DFT results

| Crystal | Symmetry | Functional | Formation energy [eV/atom] |
|---|---|---|---|
| PbBi6O12 | R-3, rhombohedral | r²SCAN | -1.10 |
| Nb2VRh9 | P4/mmm, tetragonal | r²SCAN | -0.52 |